Simulation summary

MoPtNi₂ (space group I4/mmm), neutral missing molybdenum atom (v_Mo), 32 atoms per supercell by r²SCAN+rVV10 → DOS within ~0.4 eV of EF 0.809 states/eV per atom
Co₄BC (space group Fdd2) by WC (remark: doubtful: it includes the strain energy of another functional's geometry) → ΔHf 0.02 eV atom⁻¹
CdHg₄ZnS₆ (space group Cm) by PBEsol (remark: without LO-TO splitting) → highest-frequency Γ mode without LO–TO splitting 299 cm-1
SrHgO2 (space group R-3m), Ag substituting for Hg, 1 in 7 by MS1 (remark: doubtful: it includes the strain energy of another functional's geometry) → substitutional energy 1.69 eV
Sn₂Si₃C₂Ge₃ (space group C2), gallium atom occupying a tin lattice site (Ga_Sn), sublattice concentration 1/6 by HSE06 (remark: doubtful: it includes the strain energy of another functional's geometry) → substitutional energy -0.12 eV
In2GaTe2Se (space group Imm2), (100) surface, 6.3 Å film by PET-OMAD-S (machine-learned potential) → E_surf 0.41 J/m^2
TaW₇As₈ (space group Cm) by vdW-DF2 (remark: doubtful: it includes the strain energy of another functional's geometry) → WAs–TaAs mixing energy (Pnma endmembers as reference) -8.557 meV/atom
Sr2PbZr3F18 (space group Immm) by r²SCAN → crystallographic density Dx 3.141 g cm⁻³, nearest-neighbor distance averaged over all atoms 2.068 Å, unit-cell parameter a 6.287 Å, b 8.894 Å, c-axis length 18.87 Å, mean bond length at the Sr site for 6-fold coordination 2.421 Å
YAgSe₂ (space group P-42₁m), (0 0 1) surface plane, 12.8 Å thick film by PBEsol → E_surf 0.44 J/m^2
La3Li3Sb4 (space group I-43d) by r²SCAN → CBM effective mass 0.36 m_e
Cd₅Zn₂S₇ (space group P1) by WC → calculated largest energy gap near the Fermi level 1.085 eV, calculated ε(lowest unoccupied) − ε(highest occupied) 1.085 eV
rhombohedral Sb2Te3 (space group R-3m) by HSE06 → calculated largest energy gap near the Fermi level 0.451 eV, calculated ε(lowest unoccupied) − ε(highest occupied) 0.451 eV; vs expt.: band gap = 0.3 eV (300 K)
TiCo₂ (space group Pnma) by r²SCAN (remark: doubtful) → DOS within ~0.4 eV of EF 0.703 states/eV per atom, spin polarization near the Fermi level -36.52 %, largest atomic spin magnetic moment 1.340 Bohr magnetons
FeCo5 (space group P-62m), (10-10) surface, 14.8 Å film by HSE06 → calculated electronic band gap 0.00 eV
LaAuGe (space group P-6m2), (11-20) surface plane, 8.8 Å thick film by r²SCAN → electron work function 3.56 eV
SrAuP (space group I41md), (100) surface, 10.7 Å film by SG4 (remark: doubtful: it includes the strain energy of another functional's geometry) → E_surf 0.94 J/m^2